tetragonal Pt9Fe2Sc [P4/mmm, no. 123] was studied in BLYP (remark: not the ground state), where its electronic density of states near the Fermi level (within about 0.4 eV) equals 0.960 states/eV per atom, its spin polarisation near the Fermi level equals -25.26 % and its maximum local spin moment equals 3.323 Bohr magnetons.
A neutral Ta interstitial in Ta2W2Mo3P7 [P3m1] (56-atom cell, from the pure elements) was studied in HSE06 (remark: doubtful: it includes the strain energy of another functional's geometry), where its formation energy E_f equals 6.94 eV.
Within HSE06, a (11-20)-oriented trigonal Zn3HgSTe3 surface [P3m1, no. 156] (4.2 Å film) (remark: doubtful: it includes the strain energy of another functional's geometry) is found to have a surface energy γ of 0.09 J/m^2.
A Hf substitutional on Zr (Hf(Zr)) (next to 12 Zn and 4 Zr) in trigonal Zn8Zr3Sc [P3m1, no. 156] (1 in 9) was studied in PET-OMAD-S (machine-learned potential), where its substitution energy E_sub equals 0.21 eV.